First-principles data

scalar-relativistic LDA predicts that an isolated pair of neutral Si and Rb atoms (lowest electronic state found, spin-unrestricted) (remark: unlike r2SCAN's) has a number of excess majority-spin electrons at a distance of 0.45 Å of 1, a number of excess majority-spin electrons at a distance of 0.5 Å of 1, a number of excess majority-spin electrons at a distance of 0.6 Å of 1, a number of excess majority-spin electrons at a distance of 1 Å of 1 and a number of excess majority-spin electrons at a distance of 2.2 Å of 1.
RPA on r²SCAN's orbitals gives an K atom inserted into amorphous Y2O3 (in charge state +1, mean value across supercells) (remark: not checked against measurements; a learned potential made the glass; from 1 of 2 cells) a change from r2SCAN in the barrier to migrate 10 Å from the lowest site of 0.09 eV.